DFT results

According to DFT-PBEsol, an Au_{Zn} center in C2InZnZr4 [#187] (1 out of 4) has an electronic DOS in a window of about ±0.4 eV centered on the Fermi energy of 0.562 states/eV per atom.
According to DFT-r2SCAN, Al2CIn [#194] has a c33 of 245.3 GPa, a c44 of 30.23 GPa, a ν_H of 0.254, a longitudinal wave speed c_L in a polycrystal of 6.181 km/s, a v_t (polycrystal) of 3.551 km/s and a Debye temperature (elastic) of 478.7 K.
At the DFT-HSE06 level, the (11-20) surface of AuPSr [#187] (10.6 Å thick film) (remark: doubtful: it includes the strain energy of another functional's geometry) shows an E_surf of 0.80 J/m^2.
According to DFT-r2SCAN, the (100) surface of Fe7Si [#139] (7.9 Å thick film) has an electronic DOS in a window of about ±0.2 eV centered on the Fermi energy of 0.625 states/eV per atom, a spin polarisation in the vicinity of the Fermi level of -43.75 % and a max. atomic spin moment m_s of 2.798 μB.
At the DFT-PBEsol level, the (010) surface of O2V [#2] (15.0 Å thick film) shows a magnetic moment of 0.33 μB/atom.
At the DFT-PBEsol level, BeHg3S4 [#38] shows an E_form of -0.31 eV/atom.
According to HSE12, a (010) slab of LuO4Y (thickness t ≈ 7 Å (ordered-cell indices)) has an electron affinity χ of 1.11 eV.
According to r2SCAN-L, Mg3YLu2Ir2Au [Amm2] has a calculated E_gap of 0.00 eV.
At the DFT-HSE06 level, a neutral Hg_{Zn} center (next to 4 Te) in HgSeTeZn [#156] (32-atom supercell) shows a calculated HOMO-LUMO gap of 0.160 eV.
At the AK13 level, CsRbSb2Sr2 [#99] (remark: doubtful) shows a conduction-band effective mass of 1.50 m_e.
At the mBEEF level, the (001) surface of Ge2LaLi [#62] (21.5 Å thick film) shows an E_vac − E_F of 3.52 eV.
According to DFT-r2SCAN, a neutral Cu_{Fe} center in quadruple perovskite CdCu3Fe4O12 (40-atom cell, μ_i = μ_i(pure element)) (remark: doubtful) has a formation energy of 2.64 eV.